* hexagonal TaCu$_{2}$ (P6/mmm, #191): r²SCAN electronic DOS in a window of about ±0.2 eV centered on the Fermi energy 0.313 states/eV per atom, ⟨v$_{F}$⟩ 5.572 10⁵ m/s
* tetragonal Co$_{8}$Ga (I4/mmm, #139), (001) facet, 7.0 Å thick film: r²SCAN electronic DOS in a window of about ±0.2 eV centered on the Fermi energy 0.704 states/eV per atom, spin polarization ratio near the Fermi energy -49.77 %, maximum spin magnetic moment on a single atom 1.971 μB
* Pt4Ag (R-3m), (10-11) surface, 9.5 Å film: vdW-DF-C09 electronic DOS in a window of about ±0.2 eV centered on the Fermi energy 1.374 states/eV per atom
* rhombohedral Co$_{2}$PdNi$_{4}$ (R$\bar{3}$m, #166), (11$\bar{2}$0) facet, 5.0 Å thick film: r²SCAN electronic DOS in a window of about ±0.2 eV centered on the Fermi energy 0.930 states/eV per atom, spin polarization ratio near the Fermi energy -61.62 %, maximum spin magnetic moment on a single atom 2.151 μB
* Pd4Ag5 (I4/mmm): DFT-LDA electronic DOS in a window of about ±0.2 eV centered on the Fermi energy 0.403 states/eV per atom
* Ru2Co (P-6m2), (11-20) surface, 7.9 Å film: r²SCAN+rVV10 electronic DOS in a window of about ±0.2 eV centered on the Fermi energy 1.049 states/eV per atom, spin polarization ratio near the Fermi energy -3.85 %, maximum spin magnetic moment on a single atom 2.114 μB
* tetragonal YNbSi (I4/mmm, #139), (001) facet, 15.5 Å thick film: vdW-DF-C09 electronic DOS in a window of about ±0.2 eV centered on the Fermi energy 0.871 states/eV per atom
* triclinic HfZr$_{4}$N (P$\bar{1}$, #2), (110) facet, 11.1 Å thick film: rev-vdW-DF2 electronic DOS in a window of about ±0.2 eV centered on the Fermi energy 1.017 states/eV per atom
* rhombohedral In$_{5}$Sn (R32, #155), (10$\bar{1}$0) facet, 6.6 Å thick film: HSE electronic DOS in a window of about ±0.2 eV centered on the Fermi energy 0.412 states/eV per atom
* orthorhombic UMoC$_{2}$ (Pnma, #62), (001) facet, 5.5 Å thick film: SG4 electronic DOS in a window of about ±0.2 eV centered on the Fermi energy 1.252 states/eV per atom
* hexagonal HfNiAl (P$\bar{6}$2m, #189): GGA-PBEsol electronic DOS in a window of about ±0.2 eV centered on the Fermi energy 0.422 states/eV per atom
* tetragonal Y$_{4}$N$_{3}$ (I4/mmm, #139), (100) facet, 12.2 Å thick film: r²SCAN electronic DOS in a window of about ±0.2 eV centered on the Fermi energy 0.322 states/eV per atom
* Hf2Ge (I4/mcm), (101) surface, 10.2 Å film: HSE03 electronic DOS in a window of about ±0.2 eV centered on the Fermi energy 0.439 states/eV per atom
* tetragonal ScRhAu$_{2}$ (I4/mmm, #139): HSE12 electronic DOS in a window of about ±0.2 eV centered on the Fermi energy 0.218 states/eV per atom, ⟨v$_{F}$⟩ 6.374 10⁵ m/s
* tetragonal V$_{2}$WSi$_{2}$ (P4/mbm, #127), (100) facet, 12.9 Å thick film: N12 electronic DOS in a window of about ±0.2 eV centered on the Fermi energy 0.772 states/eV per atom
* PtPd$_{4}$Bi, (010)-oriented film, slab thickness of about 8 Å, indexed in the ordered cell, Pd atoms nearest the surface replaced with Zn: HSE electronic DOS in a window of about ±0.2 eV centered on the Fermi energy 0.343 states/eV per atom
* Rh3NiB2 (C2/m), (100) surface, 10.9 Å film: HSE electronic DOS in a window of about ±0.2 eV centered on the Fermi energy 0.549 states/eV per atom
* cubic Ti$_{3}$Ga (Pm$\bar{3}$m, #221), (111) facet, 13.7 Å thick film: r²SCAN electronic DOS in a window of about ±0.2 eV centered on the Fermi energy 1.198 states/eV per atom
* rhombohedral Sc$_{4}$RhPt$_{2}$Zn (R$\bar{3}$m, #166), (10$\bar{1}$0) facet, 4.0 Å thick film: HSE12s electronic DOS in a window of about ±0.2 eV centered on the Fermi energy 0.488 states/eV per atom
* Sr5MgIn4 (P4/mmm), (110) surface, 11.4 Å film: GGA-PBEsol (remark: doubtful) electronic DOS in a window of about ±0.2 eV centered on the Fermi energy 0.702 states/eV per atom
* LiYbCu2P2 (P-3m1), (10-10) surface, 3.4 Å film: r²SCAN (remark: doubtful) electronic DOS in a window of about ±0.2 eV centered on the Fermi energy 1.027 states/eV per atom
* tetragonal CrRh$_{2}$ (I4/mmm, #139), (101) facet, 12.9 Å thick film: GGA-PBEsol electronic DOS in a window of about ±0.2 eV centered on the Fermi energy 1.061 states/eV per atom
* tetragonal TiRuAgAl (I$\bar{4}$m2, #119): BEEF-vdW electronic DOS in a window of about ±0.2 eV centered on the Fermi energy 0.788 states/eV per atom, ⟨v$_{F}$⟩ 3.095 10⁵ m/s
* cubic Ta$_{3}$V (Fm$\bar{3}$m, #225), (110) facet, 4.5 Å thick film: MVS electronic DOS in a window of about ±0.2 eV centered on the Fermi energy 1.374 states/eV per atom